With harmonic transition-state theory on rev-vdW-DF2, we obtain for Ta(NH₂)F₅* dissociation into TaF₅* + NH₂* on the nitrogen-terminated (101̄1) surface of ε-TaN (remark: this method missed its lab check on barriers; the barrier may be far too high, as the path may not begin at the reactant's lowest pose) a log10 of the reverse reaction rate per site in s⁻¹ at unit coverages and 300 °C of -5.5.

With harmonic transition-state theory on optB88-vdW//rev-vdW-DF2, we obtain for Al(CH₃)₃Cl(a) + Rh(PF₃)₂(a) → Rh(CH₃)(PF₃)₂(a) + Al(CH₃)₂Cl(a) on a Rh(111) surface (remark: the same calculation in rev-vdW-DF2 missed its lab check on barriers; a lower path, on which other bonds change too, may exist; only an estimate, as no saddle converged) a log10 of the reverse reaction rate per site in s⁻¹ at unit coverages and 300 °C of -0.6.

With harmonic transition-state theory on RPBE//rev-vdW-DF2, we obtain for the reaction Ru(tmm)(CO)3* → Ru(tmm)(CO)2* + CO* on Ru/Si-terminated CsCl-type RuSi(110) (tmm: trimethylenemethane) (remark: the saddle is mainly another motion than the bond's breaking) a log10 of the reverse reaction rate per site in s⁻¹ at unit coverages and 300 °C of -11.2 and a log10 of the reaction probability per incident gas molecule at 300 °C of -21.6.

Calculations on CNH₂* → NH₂* + C* on Al/Sc-terminated Al₃Sc(111) with harmonic transition-state theory on rev-vdW-DF2 (remark: this method missed its lab check on barriers; an adsorbed atom has sunk below the surface) yield a log10 of the reverse reaction rate per site in s⁻¹ at unit coverages and 300 °C of -8.3.

With harmonic transition-state theory on r2SCAN+rVV10//rev-vdW-DF2, we obtain for the surface reaction Si₂H₆* + Cl* → SiH₃SiH₂* + HCl* on the Si-terminated Mo₅Si₃(110) surface (remark: the same calculation in rev-vdW-DF2 missed its lab check on barriers; only an estimate, as no saddle converged; a reactant or product has no intact minimum) a log10 of the reverse reaction rate per site in s⁻¹ at unit coverages and 300 °C of 6.9.

Calculations on the reaction Mo(Cp)* → Mo* + (Cp)* on Si-terminated tetragonal MoSi2(112) with harmonic transition-state theory on rev-vdW-DF2 (remark: this method missed its lab check on barriers; the surface itself rearranges; a much lower path may exist) yield a log10 of the reverse reaction rate per site in s⁻¹ at unit coverages and 300 °C of 8.8.

With harmonic transition-state theory on optB88-vdW//rev-vdW-DF2, we obtain for the reaction Si2H6* + I* → SiH3SiH2* + HI* on Si-terminated ZrSi2(021) (axes c < a < b) (remark: the same calculation in rev-vdW-DF2 missed its lab check on barriers; the path may rise further; only an estimate, as no saddle converged) a log10 of the reverse reaction rate per site in s⁻¹ at unit coverages and 300 °C of 9.9.

With harmonic transition-state theory on rev-vdW-DF2, we obtain for Al(CH₃)₃F(a) + MoF₄(a) → Al(CH₃)₂F(a) + Mo(CH₃)F₄(a) on a Mo(110) surface (remark: this method missed its lab check on barriers; a pose with a barely broken bond is lower) a log10 of the reverse reaction rate per site in s⁻¹ at unit coverages and 300 °C of 1.4.

With harmonic transition-state theory on rev-vdW-DF2, we obtain for SiH₃SiH₂_ads → SiH₃_ads + SiH₂_ads on ScSi(010) (Sc/Si-term., c < a < b) (remark: this method missed its lab check on barriers; the program warned about an electronic state) a log10 of the reverse reaction rate per site in s⁻¹ at unit coverages and 300 °C of 5.7.

With harmonic transition-state theory on r2SCAN+rVV10//rev-vdW-DF2, we obtain for the reaction Ni(EtCp)* → Ni(cyclo[C(CHCH3)CHCHCHCH])* + H* on Si-terminated NiSi2(111) (remark: the same calculation in rev-vdW-DF2 missed its lab check on barriers; a bond is so stretched that an adsorbate may be little more than its pieces) a log10 of the reverse reaction rate per site in s⁻¹ at unit coverages and 300 °C of 3.7.

With harmonic transition-state theory on rev-vdW-DF2, we obtain for the dissociation of adsorbed SiClI₂ into adsorbed SiClI and adsorbed I on the Si-terminated (021) surface of C49-TiSi₂ (indexed with a < c < b) (remark: this method missed its lab check on barriers; the barrier may be far too high, as the path may not begin at the reactant's lowest pose) a log10 of the reverse reaction rate per site in s⁻¹ at unit coverages and 300 °C of 3.5.

Calculations on the surface reaction WOF₄_ads + Si_ads → WOF₃_ads + SiF_ads on Si-terminated tetragonal WSi₂(112) with harmonic transition-state theory on optB88-vdW//rev-vdW-DF2 (remark: the same calculation in rev-vdW-DF2 missed its lab check on barriers; the surface itself rearranges) yield a log10 of the reverse reaction rate per site in s⁻¹ at unit coverages and 300 °C of -4.0.

With harmonic transition-state theory on RPBE//rev-vdW-DF2, we obtain for the decomposition of adsorbed Si(CH₃)₃(OC(CF₃)(CHC(CF₃)(O))) to adsorbed Si(CH₃)₂(OC(CF₃)(CHC(CF₃)(O))) and adsorbed CH₃ on Ru(0001) a log10 of the reverse reaction rate per site in s⁻¹ at unit coverages and 300 °C of 0.8 and a log10 of the reaction probability per incident gas molecule at 300 °C of -19.3.

With harmonic transition-state theory on RPBE//rev-vdW-DF2, we obtain for SiH₂Cl₂* → SiH₂Cl* + Cl* on I-precovered, Si-terminated NbSi₂(101̄2) (5.2 I/nm²) (in-plane cell area 1.53 nm²) (remark: the surface itself rearranges) a log10 of the reverse reaction rate per site in s⁻¹ at unit coverages and 300 °C of -4.7 and a log10(reaction probability per collision from the gas) at 300 °C, site blocking by the layer ignored of -20.2.

With harmonic transition-state theory on r2SCAN+rVV10//rev-vdW-DF2, we obtain for the reaction Ti(N(CH3)2)2* → Ti(N(CH3)2)* + N(CH3)2* on Al-terminated Al3Ti(110) (remark: the same calculation in rev-vdW-DF2 missed its lab check on barriers; the program warned about an electronic state; may include the slab's own magnetism) a log10 of the reverse reaction rate per site in s⁻¹ at unit coverages and 300 °C of 8.9.

Calculations on AlH(CH₃)₂Cl* dissociation to Al(CH₃)₂Cl* + H* on the (110) face of the γ phase of TiAl, Al-terminated with harmonic transition-state theory on optB88-vdW//rev-vdW-DF2 (remark: the same calculation in rev-vdW-DF2 missed its lab check on barriers; the saddle has no imaginary mode on a rigid slab) yield a log10 of the reverse reaction rate per site in s⁻¹ at unit coverages and 300 °C of 7.6.

Calculations on the dissociation of adsorbed AlClI₂ into adsorbed AlClI and I on the Al/Co-terminated CoAl(110) surface with harmonic transition-state theory on optB88-vdW//rev-vdW-DF2 (remark: the same calculation in rev-vdW-DF2 missed its lab check on barriers; a bond is so stretched that an adsorbate may be little more than its pieces) yield a log10 of the reverse reaction rate per site in s⁻¹ at unit coverages and 300 °C of 7.3.

With harmonic transition-state theory on optB88-vdW//rev-vdW-DF2, we obtain for the reaction Al(CH3CH(CH2)CH3)(acac)* → Al(acac)* + CH3CH(CH2)CH3* on Al-terminated θ-CuAl2(001) (acac: acetylacetonate) (remark: the same calculation in rev-vdW-DF2 missed its lab check on barriers; the surface itself rearranges) a log10 of the reverse reaction rate per site in s⁻¹ at unit coverages and 300 °C of 6.6.

Calculations on the dissociation of adsorbed SiHI₃ into adsorbed SiHI₂ and I on the Co/Si-terminated CoSi(100) surface with harmonic transition-state theory on r2SCAN+rVV10//rev-vdW-DF2 (remark: the same calculation in rev-vdW-DF2 missed its lab check on barriers; the barrier may be too low, as DFT didn't follow the whole path; it probably has a faster way to split; the slab's lower magnetic state isn't used) yield a log10 of the reverse reaction rate per site in s⁻¹ at unit coverages and 300 °C of 3.3 and a log10 of the reaction probability per incident gas molecule at 300 °C of 0.0.

With harmonic transition-state theory on rev-vdW-DF2, we obtain for the surface reaction NH₂* + O* → NH* + OH* on the Si-terminated CoSi₂(111) surface (remark: this method missed its lab check on barriers) a log10 of the reverse reaction rate per site in s⁻¹ at unit coverages and 300 °C of 13.1.

With harmonic transition-state theory on RPBE//rev-vdW-DF2, we obtain for the reaction Si3H8* → SiH3SiH2SiH2* + H* on Si-terminated PtSi(011) (axes b < a < c) a log10 of the reverse reaction rate per site in s⁻¹ at unit coverages and 300 °C of -2.6 and a log10 of the reaction probability per incident gas molecule at 300 °C of -11.0.

Calculations on the reaction Ir(C2H4)2(Cp)* → Ir(cyclo[CCHCHCHCH])(C2H4)2* + H* on Si-terminated IrSi(011) (axes b < a < c) with harmonic transition-state theory on r2SCAN+rVV10//rev-vdW-DF2 (remark: the same calculation in rev-vdW-DF2 missed its lab check on barriers) yield a log10 of the reverse reaction rate per site in s⁻¹ at unit coverages and 300 °C of -7.5 and a log10 of the reaction probability per incident gas molecule at 300 °C of 0.0.

With harmonic transition-state theory on r2SCAN+rVV10//rev-vdW-DF2, we obtain for the reaction SiH2OC(CH3)(CHC(CH3)(O))* → acac* + SiH2* on Ir(211) (acac: acetylacetonate) (remark: the same calculation in rev-vdW-DF2 missed its lab check on barriers; the saddle has no imaginary mode on a rigid slab; the barrier may be too low, as DFT didn't follow the whole path) a log10 of the reverse reaction rate per site in s⁻¹ at unit coverages and 300 °C of 4.9.

Calculations on the reaction Si2* → 2 Si* on Ni-terminated δ-Ni2Si(100) (axes b < a < c) with harmonic transition-state theory on rev-vdW-DF2 (remark: this method missed its lab check on barriers; the surface itself rearranges; the saddle has no imaginary mode on a rigid slab) yield a log10 of the reverse reaction rate per site in s⁻¹ at unit coverages and 300 °C of 10.6.

With harmonic transition-state theory on RPBE//rev-vdW-DF2, we obtain for the W(C₂H₄)Br₄* fragmentation step giving WBr₄* + C₂H₄* on an W(110) slab (remark: only an estimate, as no saddle converged; a reactant or product has no intact minimum) a log10 of the reverse reaction rate per site in s⁻¹ at unit coverages and 300 °C of 4.0.

Calculations on the reaction Al(C2H5)2* + RhF6* → Al(C2H5)2F* + RhF5* on Al/Rh-terminated RhAl(110) with harmonic transition-state theory on RPBE//rev-vdW-DF2 (remark: only an estimate, as no saddle converged) yield a log10 of the reverse reaction rate per site in s⁻¹ at unit coverages and 300 °C of -21.8.

With harmonic transition-state theory on rev-vdW-DF2, we obtain for the reaction AlH2(dmap)* → AlH(dmap)* + H* on Cu(111) (dmap: 1-dimethylamino-2-propoxide) (remark: this method missed its lab check on barriers) a log10 of the reverse reaction rate per site in s⁻¹ at unit coverages and 300 °C of 11.0 and a log10 of the reaction probability per incident gas molecule at 300 °C of 0.0.

Calculations on the surface reaction Si₃H₈* + I* → SiH₃SiH₂SiH₂* + HI* on the Si-terminated TaSi₂(101̄2) surface with harmonic transition-state theory on rev-vdW-DF2 (remark: this method missed its lab check on barriers; only an estimate, as no saddle converged) yield a log10 of the reverse reaction rate per site in s⁻¹ at unit coverages and 300 °C of 9.9.

With harmonic transition-state theory on r2SCAN+rVV10//rev-vdW-DF2, we obtain for the reaction AlH3(N(CH3)3)* → AlH3* + N(CH3)3* on Al/Ir-terminated IrAl(110) (remark: the same calculation in rev-vdW-DF2 missed its lab check on barriers; a bond is so stretched that an adsorbate may be little more than its pieces; it probably has a faster way to split) a log10 of the reverse reaction rate per site in s⁻¹ at unit coverages and 300 °C of 7.4.

With harmonic transition-state theory on r2SCAN+rVV10//rev-vdW-DF2, we obtain for the elementary step CH₂CHC(O)CHCHCHC* + O* → CH₂CHC(O)CHCCHC* + OH* on Ni(111) (remark: the same calculation in rev-vdW-DF2 missed its lab check on barriers) a log10 of the reverse reaction rate per site in s⁻¹ at unit coverages and 300 °C of 3.2.

With harmonic transition-state theory on RPBE//rev-vdW-DF2, we obtain for the Al(CH₃)₃ + RuCl₂(CO)₃ → Al(CH₃)₃Cl + RuCl(CO)₃ reaction with all species adsorbed on Al-terminated RuAl(100) (remark: an adsorbate has partly split; no saddle, as the path falls straight to the products) a log10 of the reverse reaction rate per site in s⁻¹ at unit coverages and 300 °C of 8.9.